{"compound": "reactant complex of the gas-phase ligand exchange Ti(N(CH3)2)4 + BCl3 → Ti(N(CH3)2)3Cl + BCl2N(CH3)2", "system": "spin-zero state", "method": "r²SCAN-D4//ωB97X-D3(BJ)", "remark": "not checked against measurements", "H − H(separated reactants) at 298 K [kJ mol⁻¹]": -141.1}
{"compound": "β-Si₃N₄(0001) with 6.0 NH₂/nm² and 6.0 NH/nm²", "system": "band of the bend of CH bonded to two C (the 6th highest in wavenumber of 9 such; one mode per cell) at the reacting site after the step N-H* + SiPh(OMe)3 → N-SiPh(OMe)2* + MeOH, in-plane cell area of 1.5 nm²", "method": "r²SCAN+rVV10", "remark": "such values missed their lab check in r2SCAN+rVV10; the product may have lower forms", "harmonic frequency [cm^-1]": 933, "harmonic vibrational frequency upon H-to-D isotopic substitution [cm^-1]": 761}
{"compound": "Ir(acac)3* -> Ir(acac)2* + acac* on Ir(211), CH₃ precoverage 5.5 per nm²", "system": "1.82 nm² cell, acac: acetylacetonate", "method": "RPBE//rev-vdW-DF2", "remark": "the clean surface's value is doubtful", "TS energy shift, covered minus clean surface, gas-referenced [eV]": 4.87}
{"compound": "monoclinic hafnium oxide", "system": "Sr_Hf–Cuᵢ pair, charge 0, spin 1/2, about C1 symmetry, nucleus: Hf with 7 O at 2.04 to 2.24 Å and 1 Cu at 2.55 Å, 2.55 Å from the atom with the most spin", "method": "r²SCAN on HSE06 geometries", "remark": "hardly checked against measurements for such a metal; the isotropic part lacks core polarization", "isotropic component of the ¹⁷⁷Hf hyperfine tensor [MHz]": -6.32, "axial part (A∥ − A_iso)/2 of the ¹⁷⁷Hf hyperfine tensor [MHz]": -0.30}
{"compound": "[Fe(C₁₀H₁₂N₂O₈)]2− in water", "system": "distorted octahedral, quintet, ligand bound by 2 amine N and 4 carboxyl O; ligand, in any protonation state: ethylenediaminetetraacetate", "method": "B3LYP-D4/C-PCM with no outer waters", "ZPE correction [kJ mol⁻¹]": 621.7, "number of atoms coordinated to Fe": 6}
{"compound": "bare rutile SnO2(110)", "system": "ordered monolayer of the carboxylic acid C7H5F9O2 (R-COOH → RCOO* + H*, R = 1H,1H,2H,2H-perfluorohexyl, H* on a surface anion), 2.33 molecules per nm², 1 per cell", "method": "BEEF-vdW on rev-vdW-DF2 geometries", "remark": "not checked against measurements; sensitive to the slab's thickness", "energy change per molecule on reaction of the gas with the uncoated surface (negative if energy is released) [eV]": -2.73}
{"compound": "In-Zn-O in the amorphous phase (In:Zn at. ratio 5:1)", "system": "O atom (bonded to 4 In; 3.92 Å from the defect) at an O vacancy (charge +2; the missing O was bonded to 4 In; nearest metals In at 2.3 Å, In at 2.7 Å, In at 2.7 Å, In at 2.9 Å and In at 3.5 Å)", "method": "r²SCAN", "remark": "not checked against measurements; a learned potential made the glass; includes a lasting rearrangement of the glass; without the cell's charged background, about 0.2 eV higher per unit of positive charge; with the core hole its sign may differ", "initial-state ΔBE(O 1s) vs. the O mean in the defect-free film [eV]": -0.01, "initial-state oxygen 1s core-electron binding energy minus that of the same atom without the defect [eV]": 0.02}
{"compound": "hafnium nitride", "space_group": "Fm-3m", "system": "Fe diffusion via vacancies, occupying the N lattice site, associated with a missing N atom", "method": "RPBE on r²SCAN geometries", "remark": "not checked against measurements", "solute–vacancy binding energy (positive = attractive) [eV]": 0.06}
{"compound": "ZnTe", "space_group": "F-43m", "system": "Sc on Zn's site, net spin 0 μB at charge +1 and 1 μB at charge 0", "method": "HISS", "remark": "such values missed their lab check", "PL band width W(0 K) for electron capture by the +1 state [eV]": 0.15, "PL band width W(0 K) for hole capture by the 0 state [eV]": 0.15}
{"compound": "acid-assisted (H₃O⁺) Si–N bond breaking by H2O at SiF₂-NH in the Si3N4 model ring SiF₂NH(SiH₂NH) in aqueous medium", "system": "direct reaction in 1 M etchant without forming an adduct, 3 extra explicit solvent waters", "method": "r²SCAN-D4/SMD//B3LYP-D4", "remark": "this method missed its lab check; no saddle was found, so a constrained structure stands in for it", "relative free energy of the TS (Si-O formation, Si-N cleavage and H transfer, separated reactants = 0, 25 °C) [kJ mol⁻¹]": 41.0}
{"compound": "thermal atomic layer deposition of ZrSi₂ on Si-terminated ZrSi₂(021) (cell setting c < a < b) using ZrI₄ followed by SiH₄", "system": "doses: 10 Pa for 2 s then 100 Pa for 10 s, with 5 s purges", "method": "a mean-field microkinetic model on rev-vdW-DF2 (worse than guessing on published processes)", "remark": "this model missed its lab check; some by-products' volatility is assumed", "lowest deposition temperature within the ALD window, scanned from 50 to 400 °C [°C]": 300, "upper temperature limit of the ALD window (scanned from 50 to 400 °C) [°C]": 400}
{"compound": "bixbyite indium oxide", "system": "Au_In, neutral defect on the S₆ indium site", "method": "PBEsol (partly with r²SCAN force constants) + T-matrix and Boltzmann transport", "remark": "the same calculation in r2SCAN missed its lab check", "defect concentration n_d that lowers κ_L by 10% at 300 K [cm^-3]": 7.9e+19}